First-principles data

Within DFT (PBEsol), SrMn2SiGe (space group No. 63) (remark: doubtful: it relaxed to a cell whose proportions differ from the given one's by over 8%) is found to have a density of states within about 0.4 eV of the Fermi level of 0.616 states/eV per atom, a spin polarisation near the Fermi level of -34.52 %, a shear modulus (Hill average) of 57.67 GPa, a Young's modulus (Hill average) of 139.1 GPa, a highest zone-centre vibration of the computed cell of 371.5 cm⁻¹ and a largest spin moment on one atom of 2.060 μB.

MgPd2Ga (space group P4/mmm) was studied in DFT (PBEsol), where its density of states within about 0.4 eV of the Fermi level equals 0.402 states/eV per atom.

Within DFT (PBEsol), the point defect Ga_Co in MnRhCoGe (space group No. 216) (12.5% Ga-doped) is found to have a density of states within about 0.4 eV of the Fermi level of 0.440 states/eV per atom, a spin polarisation near the Fermi level of 17.47 %, a net spin moment of the cell of 39.58 μB and a largest spin moment on one atom of 3.362 μB.

The point defect P_Ge (site 2 of 3) in ordered Sn0.4Ge0.6 (space group No. 12) (1 out of 18) was studied in r2SCAN meta-GGA, where its density of states within about 0.4 eV of the Fermi level equals 0.158 states/eV per atom.

The point defect Ge_Ti (site 2 of 2) in D024 TiPt3 (1 out of 12) was studied in HSEsol, where its density of states within about 0.4 eV of the Fermi level equals 0.252 states/eV per atom.

Within DFT-LDA, the point defect Cd_Ga (site 7 of 7) in Ga7AlN5As3 (space group No. 1) (1 out of 14) is found to have a density of states within about 0.4 eV of the Fermi level of 0.081 states/eV per atom.

The point defect Cd_Sb (4-fold site) in La2Pd4AuSb3 (space group No. 21) (1 out of 9) was studied in HISS, where its density of states within about 0.4 eV of the Fermi level equals 0.342 states/eV per atom.

Within DFT (PBEsol), the point defect Ti_Zr in ZrMn4In (space group No. 216) (1 out of 4) is found to have a density of states within about 0.4 eV of the Fermi level of 1.272 states/eV per atom, a spin polarisation near the Fermi level of 24.24 %, a net spin moment of the cell of 7.524 μB and a largest spin moment on one atom of 0.948 μB.